| Formula | Space group | System | Method | Remark | Result |
|---|---|---|---|---|---|
| C interstitial near the nitrided SiO2/4H-SiC interface on the polar (0001) and (000-1) faces | - | 0.6 Å into the amorphous SiO2 from interface 2, the C face, (000-1), of 4H-SiC against nitrided SiO2, bonded to 2 C at charge +2, bonded to 1 C + 3 Si at charge -2, Fermi level at the VBM of 4H-SiC, against graphite | r2SCAN meta-GGA | one site in one model; includes a wider rearrangement of the stack; its depth differs with its charge; not checked against measurements | E_f (q = +2) 1.64 eV; E_f (q = -1) 4.40 eV |
| In at the coincidence interface of Ru(0001) with bcc Ta(110) | - | one solute atom per 0.76 nm², matched at 6:5 surface cells, rotated by 19.5°, Ta strained by 0.2% and -1.8% | r2SCAN meta-GGA | not checked against measurements; an idealized interface, with no sites tried inside the Ta; the conductor would break within itself first | E_seg^FS (solute on the Ta fracture surface vs. substitutional in bulk Ru, negative if bound) -1.56 eV |
| crystalline BaF2 | Fm-3m | etch reaction BaF2(s) + 2 pyridine(g) → BaF2(py)2(g) (py = pyridine) | RPBE//r2SCAN+rVV10 | only r2SCAN+rVV10 has a lab check's verdict | energy of the overall reaction per atom removed 2.08 eV |
| reaction of SiH3N(CH3)2 with HBr to form SiH2BrN(CH3)2 and H2 in the gas phase | - | - | CCSD(T)//ωB97X-D3(BJ) | the same calculation in ωB97M-V missed its lab check on activation energies; its basis overbinds saddles with such heavy atoms, so the barrier is probably too low | activation enthalpy ΔH‡ at 298 K for the singlet pathway from isolated reactants 109.8 kJ mol⁻¹ |
| reactant complex of the gas-phase ligand exchange Ti(N(CH3)2)2Cl2 + Al(CH3)3 → Ti(N(CH3)2)(CH3)Cl2 + Al(N(CH3)2)(CH3)2 | - | total electron spin 0 | r2SCAN-D4//ωB97X-D3(BJ) | not checked against measurements | relative enthalpy ΔH at 298 K (isolated reactants taken as zero) -70.3 kJ mol⁻¹ |
| gaseous HfCpF3 | - | name: (cyclopentadienyl)trifluorohafnium | G0W0@ωB97X-D3(BJ)//ωB97X-D3(BJ) | not checked against measurements | IE of occupied level 1, numbered from the top with degenerate levels merged 10.0 eV; IE of occupied level 2, numbered from the top with degenerate levels merged 14.1 eV; IE of occupied level 3, numbered from the top with degenerate levels merged 14.2 eV; IE of occupied level 4, numbered from the top with degenerate levels merged 14.5 eV; IE of occupied level 5, numbered from the top with degenerate levels merged 14.7 eV; IE of occupied level 6, numbered from the top with degenerate levels merged 15.0 eV |
| 4H polytype of SiC (P6₃mc) in which magnesium occupies 1.56% of the carbon sites (7.6×10²⁰ dopants per cm³) | - | supercell with periodic neutral dopants, hexagonal site, 4 nearest-neighbour Si, lattice vectors of the undoped host (r2SCAN), site symmetry m, scalar-relativistic (no SOC) | HSE06 on r2SCAN geometries | not checked against measurements; another form is close in energy, and other methods may prefer it; other states lie between the host-like edges | calculated doping-induced band gap change between the host-like band edges 0.186 eV; calculated energy gap between the highest occupied and lowest unoccupied bands of the doped cell on the k-point mesh 0.930 eV |
| SiHI3 adsorbate on the Co/Si-terminated CoSi2(110) facet | - | - | rev-vdW-DF2 | this method missed its lab check; some starts fell apart, so it may be short-lived | E_ads (negative if bound) -1.10 eV; formation energy relative to HI(g), SiH4(g) and H2(g) -3.12 eV |
| Mg-substituted polar orthorhombic Hf0.5Zr0.5O2 with Mg on 3.12% of cation sites, having compensating vacancies on 1.56% and uncompensated vacancies on 1.56% of its O sites | - | zero external stress, single Zr16Hf15MgO62 SQS cell, concerted ferroelectric switching via tetragonal geometry | r2SCAN+rVV10 | - | mean distance moved by the anions relative to the cations 0.545 Å; effective anion charge averaged over the switching path -1.97 e |
| gaseous Ni(CO)3(NMe3) | - | name: tricarbonyl(trimethylamine)nickel | G0W0@ωB97X-D3(BJ)//ωB97X-D3(BJ) | not checked against measurements | IE of occupied level 1, numbered from the top with degenerate levels merged 7.4 eV; IE of occupied level 2, numbered from the top with degenerate levels merged 7.5 eV; IE of occupied level 3, numbered from the top with degenerate levels merged 8.4 eV; IE of occupied level 4, numbered from the top with degenerate levels merged 10.6 eV; IE of occupied level 5, numbered from the top with degenerate levels merged 13.5 eV; IE of occupied level 6, numbered from the top with degenerate levels merged 13.9 eV |
| an O vacancy with added OH near the interface of SiO2 on Si0.75Ge0.25(001) strained to Si | - | 0.3 Å into the Si0.75Ge0.25 from interface 1 | HSE06 hybrid DFT | one site in one model; shallow levels aren't counted; a lower structure may be missing | charge state stable throughout the band gap of Si0.75Ge0.25 1 e |
| tantalum mononitride (TaN) | Fm-3m, cubic | (110) surface plane, 15.5 Å slab, a cut that shares one atomic plane's atoms between the two sides, with N outermost on one side and Ta on the other, reconstructed in a cell of 3.11 × 8.79 Å, on the side cut with Ta outermost, for the Ta atom 0.50 Å below the outermost atom | r2SCAN meta-GGA | in r2SCAN the structure is unstable, or nearly so, even before it's strained; may depend on the slab's thickness; r2SCAN probably overstates the clean faces' magnetism; the clean faces are a reconstruction, which may need heat to form; the slab may have begun to change phase, so it may depend on the thickness; the slab has begun to turn into another phase | q_Bader 0.48 e; shortest tantalum-nitrogen distance 1.992 Å |
| exchange reaction Ti(CH3)3Br(g) + Al(CH3)3(g) → Ti(CH3)4(g) + Al(CH3)2Br(g) | - | - | collision-limit rate theory on r2SCAN-D4//ωB97X-D3(BJ) | not checked against measurements; no saddle was found, and the real rate may be far lower | upper bound on log10(k∞/cm³ molecule⁻¹ s⁻¹) at 100 °C -14.2; upper bound on log10(k∞/cm³ molecule⁻¹ s⁻¹) at 200 °C -13.1; upper bound on log10(k∞/cm³ molecule⁻¹ s⁻¹) at 300 °C -12.4; upper bound on log10(k∞/cm³ molecule⁻¹ s⁻¹) at 400 °C -11.9 |
| interstitial Ni in amorphous SiBCN containing 8% H | - | average of the lowest-energy sites of the cells | r2SCAN meta-GGA | not checked against measurements; the glass is a bond-switching model; the guest binds to a flaw of the glass in some cells | charge-state transition level (0/−1) referenced to the VBM 1.97 eV |
| I-terminated Ge(100)-(2×1), one I per dimer atom | - | etch step (*Ge)2(*GeI)GeI + HF(g) → (*Ge)2(*GeI)GeF + HI(g) (HF replacing I), 1.28 nm² slab cell | HSE06-D3(BJ)//r2SCAN+rVV10 | r2SCAN+rVV10 missed its lab check on barriers | intrinsic barrier from the adsorbed state 1.45 eV; transition-state energy relative to the separated reactants 1.26 eV; reverse barrier height referenced to the adsorbed products 0.86 eV |
| aluminium nitride (AlN) | - | Ca dopant on an Al site (CaAl), charge 0, spin 1/2, about Cs symmetry, nucleus: Al with 4 N at 1.86 to 1.94 Å, 1.94 Å from the atom with the most spin | r2SCAN on HSE06 geometries | the isotropic part lacks core polarization | ²⁷Al isotropic hyperfine coupling constant -20.9 MHz; b(²⁷Al) = (A∥ − A_iso)/2 0.69 MHz |